DFT results

When interstitial diffusion of Al along the (11-22) twin boundary of WC-type TaN is calculated with PBEsol (remark: not checked against measurements; some host atoms leave their sites in the lowest form), the defect segregation energy with respect to bulk TaN (negative = bound) is -9.30 eV.